Q: What does DFT (r2SCAN) give for Sc4IrAu2Zn in R-3m (on the lattice of Sc4IrCu2Zn)?
A: The calculated band gap is 0.00 eV.

Task: estimate the hybrid DFT (HSE06) result for TiPdGe in P-62m.
Answer: calculated band gap 0.00 eV